Calculations on a (1 0 1)-oriented surface of Bi2O2Te (space group #139) (thickness t = 7.6 Å) with PBE+D4 (remark: doubtful: it includes the strain energy of another functional's geometry) yield a surface energy of 0.72 J/m2.
With r²SCAN+rVV10, we obtain for Sn2Sb2Te5 (space group #160) a lattice constant a of 4.339 Å and a lattice constant c of 54.86 Å.